DFT results

When Ca5I2O12 (space group P1, triclinic) is calculated with DFT (PBE), the density is 4.04 g/cm³, the energy above competing phases is -131 meV/atom and the cohesive energy is 4.47 eV/atom.